Calculated properties

formula; symmetry; case; theory; remark; result
clean AlN(10-10); -; "surface N atom (bonded to 3 Al, and to Hf of the adsorbate; level with the adsorbate-free surface's top heavy atom) beside the adsorbed product of the step Hf(NMe2)4 → Hf(NMe2)3* + NMe2*, 1.08 nm⁻² coverage"; r2SCAN+rVV10; the product may have lower forms; "minimum bond distance r_min(N–Al) 1.88 angstrom; longest N–Al bond length 1.90 angstrom; distance from surface N to the bonded Hf atom of the adsorbate 2.14 angstrom"
H interstitial in amorphous In-Ga-O (In:Ga = 3:1); -; 180-atom cell, configuration 3, Fermi energy at the conduction band edge, ½H2 reference; DFT-r2SCAN; "a learned potential made the glass; not checked against measurements; the trap may ionise in a larger cell"; formation energy E_f at the most favorable site for OH with two neighboring trapped electrons at charge -1 0.93 eV
scission of surface-bound CH3CH(CH3)NCH into surface-bound CH3CH(CH3)N and CH on the Al/Ni termination of NiAl(110); -; -; RPBE//rev-vdW-DF2; -; activation barrier relative to the adsorbed reactant 1.16 eV
silicon; -; V_Si, μ_tot(q = +2) = 0 μB, μ_tot(q = +1) = 1 μB; DFT-HSE06; "may be wrong, to judge by measurements; such energies were too low in their lab check"; "vertical photoluminescence energy for electron capture at charge +2 0.94 eV; vertical excitation energy from the VBM to the defect level, initial charge state +2 0.20 eV"
B substituting for Si at the Σ9 (221)[1-10] symmetric tilt grain boundary in fluorite CoSi2; -; 1 solute atom per 1.27 nm²; RPBE; not checked against measurements; solute-induced change in the work of separation per solute atom in the Rice-Wang model, lowest-energy site on either fracture surface (negative = embrittling) 0.20 eV
silicon carbide; F-43m; recoiling C atom, PKA bonded to 4 Si, 184-atom supercell, T = 0 K, recoil about 3° off [111] and 68° from the direction to a bonded neighbor, impact parameter 1.6 Å with the Si atom 3.2 Å ahead, single trajectory at a PKA energy of 20.6 eV; r2SCAN molecular dynamics; -; "PKA displacement at t = 24.14 fs 2.80 angstrom; PKA displacement at t = 36.26 fs 3.57 angstrom; PKA displacement at t = 53.8 fs 4.07 angstrom; PKA displacement at t = 81.77 fs 3.69 angstrom; PKA displacement at t = 120.54 fs 3.36 angstrom; PKA displacement at t = 182 fs 3.06 angstrom"
amorphous Si3N4 with 4.3 NH2 and 4.3 NH per 100 Å² of surface; -; "Mo(CO)6 adsorbed on a full inhibitor layer of butanal (bound by butanal → C4H8O*; 0.9 per nm²), 1.16 nm² slab cell, gas phase at 10 Pa"; transition-state theory on HSE06-D3(BJ)//r2SCAN+rVV10; "not checked against measurements; one patch of a glass that a learned potential made; the slab has a lower form; with estimated vibrations"; log10 of the equilibrium fractional coverage by the intact molecule at 250 °C, ignoring reactions -6.7
Σ33 (441)[1-10] symmetric tilt grain boundary in CsCl-type IrAl; -; -; PBEsol + Landauer transport; "the same calculation in r2SCAN missed its lab check on pure metals' clean boundaries; may not be converged"; "specific resistance 7.44 fΩ m²; average electron reflection coefficient 70.7 %; G/A (Landauer) 0.09509 ×10¹⁵ S/m²"
Hf0.5Zr0.5O2 in the tetragonal P42/nmc phase with 12.5% yttrium and 12.5% niobium substitution on the cation sublattice; -; zero external stress, random alloy modelled by one Hf12Zr12Y4Nb4O64 SQS; r2SCAN+rVV10; -; "effective CN of Y 7.8; average bond length lav of Y 2.312 angstrom; effective CN of Hf 6.8; average bond length lav of Hf 2.145 angstrom; effective CN of Zr 6.7; average bond length lav of Zr 2.151 angstrom"
In-Ga-Zn oxide (amorphous, 1:1:4 metal atomic ratio); -; "O atom (bonded to 1 Ga and 3 Zn; to 1 Ga and 2 Zn without the defect; 3.07 Å from the defect) at an O vacancy (charge 0; the missing O was bonded to 1 In, 1 Ga and 1 Zn; nearest metals Ga at 1.4 Å, Zn at 1.5 Å, In at 2.8 Å, Ga at 3.3 Å and Zn at 3.5 Å)"; LAK on r2SCAN geometries; "such values missed their lab check; a learned potential made the glass"; C_Q (e²qQ/h) of ¹⁷O 1.96 MHz
OH-terminated α-cristobalite SiO2(101) bearing 4.9 single Si–OH groups per square nanometer; -; "O atom (in C4H11O3Si; bonded to C and Si; accepting an H bond from O) of the adsorbed product of the step O-Si(OEt)3* + H2O → O-Si(OH)(OEt)2* + EtOH (earlier: Si(OEt)4 binds at O-H and loses OEt as EtOH), 0.61 nm⁻² coverage"; PBEsol ΔSCF on r2SCAN+rVV10 geometries; "its lab check passed, but had no case like this; the product may have lower forms"; "O 1s core ionization energy (relative to the vacuum level of the surface with no adsorbate, calibrated using one experimental peak) 538.29 eV; XPS chemical shift of O 1s from the substrate component 0.34 eV"
the aqueous cleavage of the Si-N bond of Si(NH2)F2-NHSiH3 (a cluster model of silicon nitride) by OH⁻; -; 3 further explicit waters, etchant at 1 mol/L, associative path; ωB97M-V/SMD//B3LYP-D4; "this method missed its lab check; ωB97M-V's Si-N barriers are far below those from measured etch rates"; "overall free-energy barrier ΔG‡ (25 °C, largest climb from the reactants or any earlier minimum) 52.2 kJ/mol; lg(k/s⁻¹) per bond from Eyring theory at 25 °C and c(etchant) = 1 mol/L 3.6"
CH3C(O)CC(CH3)O adsorbed on Al-terminated RuAl(100); -; -; rev-vdW-DF2; this method missed its lab check; ΔEf (vs. CH4(g), H2O(g), H2(g)) 3.02 eV
intermediate in the aqueous oxidation of the Si-Si bond of Si(SiH3)F2-SiH3 (a cluster model of silicon) by H2SO5; -; "3 further explicit waters, etchant at 1 mol/L, its parts already together, multistep oxidation; at this point: adduct"; B3LYP-D4/C-PCM; -; "Si-Si bond distance (bond to the leaving group) 2.366 angstrom; internuclear separation R(Si–O) of the new bond 1.917 angstrom; angle between the newly bound group and the leaving group at the reaction center 85 °"
InGaZnO4 with an amorphous structure; -; "O atom (neighbours Zn at 1.89 Å (which has 4 O), Ga at 1.97 Å (4 O), In at 2.37 Å (6 O), In at 2.37 Å (6 O); 1.89 Å from the defect) at an O vacancy (charge 0; the missing O was bonded to 1 In and 2 Ga; nearest metals Ga at 1.6 Å, Ga at 1.8 Å, In at 2.3 Å, Zn at 2.9 Å and Zn at 3.0 Å), smeared by 1 eV, energy axis anchored to the peak position measured for ZnO"; r2SCAN with half a core hole; "such values missed their lab check; a learned potential made the glass"; "O K-edge XANES onset energy at σ = 0.25 Mb 531.14 eV; O K-edge XAS centroid (528–548 eV) 538.48 eV; O K-edge XAS peak position (1st of 4 peaks) 533.6 eV; O K-edge XAS peak position (peak 2 of 4) 537.4 eV; E_peak (O K-edge absorption, peak 3 of 4) 540.0 eV; O K-edge XAS peak position (4th of 4 peaks) 546.7 eV"
WC; P-6m2; randomly placed S atoms on C sites, 2.9 per 100 lattice sites, or 6% of the C sites; DFT-PBEsol; -; "root-mean-square displacement of atoms from their ideal lattice positions 0.04 angstrom; largest principal strain against the perfect crystal at equal volume (in any cell, uncertain by up to 2 points) 0.1 %"
CO2(ads) on bare monoclinic-phase HfO2(-111); -; intact molecule, surface coverage 0.76 nm^-2; RPBE-D3//r2SCAN+rVV10; -; energy of adsorption, negative when adsorption is favorable -0.54 eV
clean W(110); -; "reaction [C6H5N]H* + HfCp2Me2 → [C6H5N]Hf(C5H5)2Me* + CH4 (HfCp2Me2 = bis(cyclopentadienyl)dimethylhafnium) at a full inhibitor layer of aniline (bound by aniline → C6H6N* + ½ H2; 2.0 per nm²), 1.48 nm² slab cell, gas phase at 10 Pa"; transition-state theory on r2SCAN+rVV10; "not checked against measurements; with estimated vibrations"; "Arrhenius activation energy of the reaction from the adsorbed state at 250 °C 0.65 eV; log10 A (s⁻¹), reaction from the adsorbed state, 250 °C 10.0; log k (base 10, k in s⁻¹) for the surface reaction from the adsorbed state at 250 °C 3.7; log10 of the backward rate constant (s⁻¹) at 250 °C -5.9; log10 of the reactive sticking probability at 250 °C -5.6"
AsH3 adsorbed on Ge(100)-(2×1), with one H on each dimer atom; -; coverage 0.78 per nm², intact; HSE06-D3//r2SCAN+rVV10; not checked against measurements; energy of adsorption, negative when adsorption is favorable -0.33 eV
InP (F-43m) with C on 3.12% of the P sites (6.1×10²⁰ cm⁻³); -; periodic array of neutral dopants, at the undoped r2SCAN+rVV10 lattice, no spin-orbit coupling; DFT-r2SCAN; not checked against measurements; number of valence-band holes per acceptor 1
Al1 P1 Pt5; P4/mmm; DFT-r2SCAN optimised crystal structure; LAK; -; "product of bulk resistivity and electron mean free path for current along a, with constant mean free path 44.2 ×10⁻¹⁶ Ω m²; product of bulk resistivity and electron mean free path for current along c, with constant mean free path 31.4 ×10⁻¹⁶ Ω m²; product of bulk resistivity and electron mean free path ρ0λ (constant λ, conductivity averaged over directions) 38.9 ×10⁻¹⁶ Ω m²"
gas-phase reaction LiCp + H2O → Li(OH) + CpH; -; -; transition-state theory on ωB97M(2)//PBE0-D3(BJ); "not checked against measurements; the saddle lies below the separated products; the barrier from the reactants' complex may be much higher"; "base-10 logarithm of the per-molecule reaction rate in s⁻¹ at 200 °C and p(co-reactant) = 100 Pa -1.2; base-10 logarithm of the per-molecule reaction rate in s⁻¹ at 300 °C and p(co-reactant) = 100 Pa 0.1; base-10 logarithm of the per-molecule reaction rate in s⁻¹ at 400 °C and p(co-reactant) = 100 Pa 0.7"
*RhCl(CO)2 + *Si → *Rh(CO)2 + *SiCl on Rh(211); -; -; r2SCAN+rVV10//rev-vdW-DF2; "the same calculation in rev-vdW-DF2 missed its lab check; the barrier may be too low, as DFT didn't follow the whole path; a much lower path may exist; the slab's lower magnetic state isn't used"; activation energy Ea (reference: reactants adsorbed separately) 1.75 eV
antipolar orthorhombic Pbca ZrO2 with a silicon cation fraction of 6.25%; -; lattice-matched to the polar phase's (001) plane under +2% biaxial strain, own minimum-energy orientation, cation disorder from a single Zr30Si2O64 SQS; DFT-r2SCAN; not checked against measurements; "pseudocubic lattice parameter, shortest axis 4.949 angstrom; intermediate-length cell edge in the pseudocubic setting 5.161 angstrom; largest pseudocubic lattice parameter 5.435 angstrom"